Computed values

PBEsol ΔSCF on r2SCAN+rVV10 geometries gives a C atom (bonded to 3 H and N; one of 6 alike) of intact adsorbed HfCp(NMe2)3 on a-SiO2 (4.1 F/nm²) (adsorbate coverage of 0.69 per nm²) (remark: not checked against measurements; one small patch, and a learned potential made the glass; the surface is metastable, as it has a lower form) a core-level C 1s binding-energy shift (relative to C bonded to 3 H and N in gaseous HfCp(NMe2)3) of 0.56 eV.